| Formula | Space group | System | Theory | Remark | Result |
|---|---|---|---|---|---|
| Mg2MnCdS2Te2 | Cm | - | PBEsol | - | calculated E_g 1.02 eV |
| scheelite LuVO4 | - | (101)-oriented surface, 13.5 Å film | HISS | - | IP 7.73 eV |
| Mg2YPd4Al | R-3m | La on the Y site (LaY), 1 in 4 | HSE06 | - | average DOS within approximately ±0.4 eV of the Fermi level 0.331 states/eV per atom |
| Zr8In2C3N3 | P-3m1 | neutral Zr-on-In antisite, 48-atom cell | vdW-DF-cx | - | average DOS within approximately ±0.4 eV of the Fermi level 0.357 states/eV per atom |
| VMo2NbSe8 | P-6m2 | As on the Se site (As_{Se}) (site 4 of 4), 1 in 24 | MACE-MPA-0 (machine-learned potential) | doubtful: it includes the strain energy of another functional's geometry | substitution energy E_sub 1.46 eV |
| ScAg2CoF7 | Imma | Ca on the Sc site (CaSc), 1 in 4 | r2SCAN | not the ground state; doubtful: the cells may be in different spin or electronic states, so their differences needn't come from the stated change | change in average atomic volume 0.829 % |
| Y4Rh3Bi8 | P-4m2 | neutral Y-on-Rh antisite (site 2 of 3), 30-atom cell, from the pure elements | r2SCAN | - | formation enthalpy 0.75 eV |
| MgPd3P | P21/m | - | PBEsol | - | Debye temperature from elastic constants 274.1 K |